DFT results

PBEsol run on CrPd2Ni3P3 (Amm2) finished: mixing enthalpy with respect to P-62m PdNiP and P-62m CrNiP = -16.17 meV/atom, νH = 0.351, longitudinal sound velocity vl (polycrystalline) = 6.008 km s⁻¹, S-wave velocity of the polycrystalline material = 2.877 km s⁻¹, Debye temperature (elastic) = 422.9 K
PBEsol+SOC run on Cr2PdNi3P3 (Amm2) (remark: doubtful: it includes the strain energy of another functional's geometry) finished: mixing enthalpy with respect to P-62m PdNiP and P-62m CrNiP = -21.14 meV/atom